Calculations on CdIn4P4S in R3m with r²SCAN+rVV10 yield a root mean square atomic displacement (Cd, ∥ c, 298 K) of 0.115 Å, a square root of the mean-square displacement (MSD) of Cd along an axis normal to c at 298 K of 0.133 Å, a root mean square atomic displacement (In, ∥ c, 298 K) of 0.109 Å, a square root of the mean-square displacement (MSD) of In along an axis normal to c at 298 K of 0.106 Å, a root mean square atomic displacement (P, ∥ c, 298 K) of 0.103 Å and a square root of the mean-square displacement (MSD) of P along an axis normal to c at 298 K of 0.101 Å.